Simulation summary

Crystal	Symmetry	Case	Theory	Remark	Result
SiH3(NEt2) adsorbed on bare Ir(111)	-	coverage 0.98 per nm², reacted: split into SiC4H10N (on Ir) and 3 × H (on Ir), 3 Si-H bonds opened	vdW-DF2	-	shortest bond from adsorbate Si to surface Ir 2.34 Å
In-Zn-O in the amorphous phase (In:Zn at. ratio 1:1)	-	O atom (bonded to 3 In; 2.72 Å from the defect) at an O vacancy holding one H (charge +1; as H on metal; the missing O was bonded to 4 In; nearest metals In at 2.1 Å, In at 2.2 Å, In at 2.8 Å, Zn at 3.2 Å and In at 3.2 Å)	r²SCAN	such values missed their lab check; a learned potential made the glass; includes a lasting rearrangement of the glass	quadrupole coupling C_Q of ¹⁷O 4.77 MHz; field-gradient asymmetry η 0.55
bare tungsten(110)	-	reaction [C2H3O2]* + Mo(MeCp)(CO)2(NO) → [C2H3O2]Mo(MeCp)(CO)(NO)* + CO (Mo(MeCp)(CO)2(NO) = dicarbonyl(methylcyclopentadienyl)(nitrosyl)molybdenum) at a full inhibitor layer of acetic acid (bound by AcOH → C2H3O2* + ½ H2; 7.4 per nm²), 1.48 nm² cell	r²SCAN+rVV10	an unconfirmed saddle	Bader charge of the reacting O atom at the transition state -1.25 e; Bader charge of the reacting Mo atom at the transition state 1.63 e; Bader charge of the reacting C atom at the transition state 0.99 e
MoSi$_2$	I4/mmm	nickel at the silicon position (Ni$_\text{Si}$), rich limits set by the pure elements or spontaneous vacancies, ignoring other compounds	r²SCAN	not checked against measurements; may not be converged with the cell's size	solution energy (Mo-rich, Ni from bulk Ni) 0.92 eV; solution energy (Si-rich, Ni from bulk Ni) 1.62 eV
hexafluoroacetylacetone (enol) adsorbed on hydroxylated α-Al2O3(0001), with 15.3 bridging OH per nm²	-	coverage 0.73 per nm², intact	RPBE-D3//r²SCAN+rVV10	not checked against measurements; at best metastable, as a reacted form is lower in r2SCAN+rVV10	adsorption energy (negative if bound) -0.68 eV
Si(001)-(2×1) with all other surface sites capped by H	-	reaction SiH2CH3* + H* → SiH2* + CH4(g) (elimination from an adsorbed fragment; the group's CH3 leaves with the other site's H) at neighbouring atoms of two dimers in one row (Ge-SiH2CH3 and Ge-H), 2.36 nm² cell	r²SCAN+rVV10	not checked against measurements	activation barrier 2.53 eV
2L-ZrSe$_2$ (antiparallel, AbC AcB → AbC BaC sliding)	-	under a vertical pressure of 4 GPa, sites lettered from the bottom, anions in capitals	LDA	the same calculation in r2SCAN+rVV10 missed its lab check	width of a shear domain wall (Frenkel-Kontorova model) 2.66 nm
the reaction Si2H6* → SiH3SiH2* + H* on Mo(110) precovered with 5.3 Cl per nm²	-	1.12 nm² cell	harmonic transition-state theory on rev-vdW-DF2	this method missed its lab check on clean surfaces' barriers; the layer rearranges into a higher form than its reference, and a lower one may exist; an adsorbate has partly split; an adsorbed state may be short-lived	log10 of the backward rate constant in s⁻¹ (300 °C, per site at unit coverages) 12.8
a shorted capacitor of polar (Pca21) Hf0.5Zr0.5O2 (111) between Al(111) electrodes	-	6 cation planes thick, ordered alloy, fcc Al strained to fit the film, abrupt single-domain model, polarization counted from cubic fluorite	r²SCAN+rVV10	not checked against measurements	out-of-plane polarization in the film's middle as a share of the bulk's 101 %
hcp Ru(0001) / 14.7 O atoms per nm² / CsCl-type NiAl(110) junction	-	listed from the bottom up, matched at 13:7 surface cells, strained by up to 1.1%, close-packed rows parallel	PBEsol + Landauer transport	the same calculation in r2SCAN missed its lab check on sharp joins of pure metals; an idealized interface; its magnetic state is unsure; a lower structure may exist	specific resistance 2.71 fΩ m²; mean electron reflection probability (incident from the lower Ru) 83.0 %; mean electron reflection probability (incident from the upper NiAl) 72.3 %; Landauer conductance per area 0.2864 ×10¹⁵ S/m²
coherent epitaxial film of Al$_{0.25}$Ga$_{0.75}$N on the (0001) surface of GaN	-	mean line of the regular Ga atoms inside the Al0.25Ga0.75N in a stack	HSE06 ΔSCF	one small model of the interface; the alloy is an ordered stand-in; includes this model's interface dipole	core-level Ga 2p binding-energy shift (relative to the mean line inside the GaN) 0.10 eV
dicobalt hexacarbonyl tert-butylacetylene adsorbed on β-Si3N4(0001) with 6.0 OH and 6.0 NH per nm²	-	coverage 0.67 per nm², intact	r²SCAN+rVV10	the surface is metastable, as it has a lower form	shortest nonbonded distance from adsorbate C to surface O 2.98 Å; largest change in Co-C bond length on adsorption 0.010 Å
Fe–Ni pair (neutral atoms, isolated)	-	lowest electronic state found, relative to the separate atoms	scalar-relativistic ωB97M-V	not checked against measurements	interaction energy (0.6 Å apart) 594.1 eV; interaction energy (0.7 Å apart) 327.4 eV; interaction energy (0.8 Å apart) 190.0 eV; interaction energy (0.9 Å apart) 112.8 eV; interaction energy (1 Å apart) 67.61 eV; interaction energy (1.1 Å apart) 40.69 eV
gaseous NbFCl	-	name: chlorofluoroniobium	ωB97X-D3(BJ)	-	Nb-F distance 1.881 Å; Nb-Cl distance 2.303 Å; Cl-Nb-F angle 158 degrees
InGaZnO$_4$ quenched into the amorphous state at 3 K ps⁻¹	-	O atom (of a hydroxyl; neighbours Zn at 2.13 Å (which has 5 O), In at 2.21 Å (5 O), In at 2.49 Å (6 O); H at 0.970 Å; 0.97 Å from the defect) at interstitial H (charge +1; as a hydroxyl; nearest metals Zn at 2.4 Å, Zn at 2.5 Å, In at 2.6 Å, In at 2.8 Å and Ga at 3.3 Å), 1 eV broadening, energy scale calibrated to ZnO's measured peak	r²SCAN with a full core hole	such values missed their lab check; a learned potential made the glass	onset of the O K-edge absorption (where the cross-section reaches 0.25 Mb) 533.02 eV; centroid of the O K-edge absorption (over 528 to 548 eV) 539.09 eV; peak energy of the O K-edge absorption (1st of 2 peaks) 535.4 eV; peak energy of the O K-edge absorption (2nd of 2 peaks) 538.7 eV
the reaction Hf(NH3)* → Hf* + NH3* on Hf/N-terminated HfN(100)	-	-	harmonic transition-state theory on optB88-vdW//rev-vdW-DF2	the same calculation in rev-vdW-DF2 missed its lab check on barriers; the program warned about an electronic state	log10 of the forward rate constant in s⁻¹ (200 °C) 6.3; log10 of the forward rate constant in s⁻¹ (300 °C) 7.2; log10 of the forward rate constant in s⁻¹ (400 °C) 7.9; log10 of the backward rate constant in s⁻¹ (300 °C, per site at unit coverages) 7.7